[HSE06] Pb5Se3Te2 in Immm: theoretical Eg = 0.80 eV
[BEEF-vdW] Heusler TaRu2Al in Fm-3m: mean atomic volume = 14.8 Å3/atom
[r2SCAN] Mg4PdAg2 in R-3m: ab-plane electron-phonon resistivity at room temperature = 6.547 micro-ohm cm, e-ph resistivity at room temperature (I ∥ c) = 9.995 micro-ohm cm, λe-ph = 0.252, conduction-electron mean free path at room temperature = 17.82 nm
[r2SCAN] La2YAlO6 in R-3 (remark: without LO-TO splitting): highest phonon wavenumber at q = 0 (without LO–TO splitting) = 692 1/cm